DFT results

Within HSE06, Ti2Pt [I4/mmm] is found to have a lowest zone-center optical phonon frequency (negative if imaginary) of 144.3 cm^-1. Within r2SCAN, ordered MgS0.25Se0.5Te0.25 [P-4m2] is found to have a lowest zone-center optical phonon frequency (negative if imaginary) of 54.35 cm^-1, a mean high-frequency relative permittivity of 4.376, a polarization-averaged long-wavelength refractive index of 2.092 and a birefringence n_∥ − n_⊥ relative to the optic axis of 0.001. Within HSE06, ZnInGaZrN4 [Pm] is found to have a lowest zone-center optical phonon frequency (negative if imaginary) of 102.9 cm^-1. Within PBEsol, Sn6PbSi3 [R3m] (on the lattice of Sn6GeSi3) is found to have a lowest zone-center optical phonon frequency (negative if imaginary) of 14.67 cm^-1. BaCuAlSi2 [I-4m2] was studied in PBEsol, where its lowest zone-center optical phonon frequency (negative if imaginary) equals 41.79 cm^-1. Ga4SnBi2Se [I-42m] (in the unit cell of Ga4SnSb2Se) was studied in LDA, where its lowest zone-center optical phonon frequency (negative if imaginary) equals 35.52 cm^-1. Within PET-OMat-S (machine-learned potential), NaMoTl2F6 [Fm-3m] ((111) plane strained biaxially by +2%, remaining dimensions unchanged) is found to have a lowest zone-center optical phonon frequency (negative if imaginary) of -43.18 cm^-1. Within LDA, Li2ZnSnS4 [I-42m] is found to have a lowest zone-center optical phonon frequency (negative if imaginary) of 90.82 cm^-1. Within Stillinger-Weber (force field), ordered CdS0.2Se0.4Te0.4 [R3m] is found to have a lowest zone-center optical phonon frequency (negative if imaginary) of 35.17 cm^-1. Al4N3P [Pm] (+3% biaxial strain in the (001) plane) was studied in r2SCAN, where its lowest zone-center optical phonon frequency (negative if imaginary) equals 177.5 cm^-1. Ta3Mo2 [I4/mmm] was studied in r2SCAN, where its lowest zone-center optical phonon frequency (negative if imaginary) equals 60.25 cm^-1. Hg3S2Te [P6_3mc] was studied in PBEsol, where its lowest zone-center optical phonon frequency (negative if imaginary) equals 11.73 cm^-1. CuFe [Cmmm] was studied in PBEsol, where its lowest zone-center optical phonon frequency (negative if imaginary) equals 178.4 cm^-1. Within MACE-MPA-0 (machine-learned potential), W4Ru3 [R3m] is found to have a lowest zone-center optical phonon frequency (negative if imaginary) of 74.11 cm^-1. RuAg4 [R-3m] (in the unit cell of RuPt4) was studied in PBEsol, where its lowest zone-center optical phonon frequency (negative if imaginary) equals 59.54 cm^-1. TaRh [P4/mmm] (in the unit cell of TaPt) was studied in BEEF-vdW, where its lowest zone-center optical phonon frequency (negative if imaginary) equals 117.9 cm^-1. SrSn2Te3 [P-3m1] was studied in r2SCAN, where its lowest zone-center optical phonon frequency (negative if imaginary) equals 25.53 cm^-1, its isotropic average of the lattice thermal conductivity tensor at room temperature equals 0.835 W/mK, its κ_L perpendicular to c at room temperature equals 0.860 W/mK, its c-axis component of the lattice thermal conductivity tensor at room temperature equals 0.784 W/mK and its average κ_L at room temperature (isotopically pure) equals 0.837 W/mK. lonsdaleite Si (-1.5% biaxial strain parallel to (10-10)) was studied in PBEsol, where its lowest zone-center optical phonon frequency (negative if imaginary) equals 83.97 cm^-1, its isotropic average of the lattice thermal conductivity tensor at room temperature equals 99.74 W/mK, its κ_L perpendicular to c at room temperature equals 104.9 W/mK, its c-axis component of the lattice thermal conductivity tensor at room temperature equals 89.43 W/mK and its average κ_L at room temperature (isotopically pure) equals 104.5 W/mK. In experiments on unstrained Si (Fd-3m), the thermal conductivity is 150 W/(m K) (bulk). In experiments on unstrained Si (diamond, Fd-3m), the thermal conductivity is 156 W/(m K) (293 K). RePd8 [I4/mmm] was studied in GFN1-xTB (tight binding), where its lowest zone-center optical phonon frequency (negative if imaginary) equals -32.11 cm^-1. Ir4Tl4AlB [C2/m] was studied in r2SCAN, where its lowest zone-center optical phonon frequency (negative if imaginary) equals 46.32 cm^-1. SrIr2O6 [P-31m] (+1.8% shear strain between [11-20] and [1-100]) was studied in PBEsol, where its lowest zone-center optical phonon frequency (negative if imaginary) equals 111.2 cm^-1. Within r2SCAN, Ca3Mg2Cu2As4 [P-3m1] is found to have a lowest zone-center optical phonon frequency (negative if imaginary) of 62.19 cm^-1, an isotropic average of the lattice thermal conductivity tensor at room temperature of 4.269 W/mK, a κ_L perpendicular to c at room temperature of 5.144 W/mK, a c-axis component of the lattice thermal conductivity tensor at room temperature of 2.519 W/mK and an average κ_L at room temperature (isotopically pure) of 4.324 W/mK. Cs2Al2As2S [C2/m] (under 6 GPa pressure) was studied in r2SCAN, where its lowest zone-center optical phonon frequency (negative if imaginary) equals 64.76 cm^-1. Within r²SCAN+D3(BJ)-ATM, Na3WO3F3 [R3] is found to have a lowest zone-center optical phonon frequency (negative if imaginary) of 130.7 cm^-1, a mean high-frequency relative permittivity of 2.404, a polarization-averaged long-wavelength refractive index of 1.550 and a birefringence n_∥ − n_⊥ relative to the optic axis of -0.082.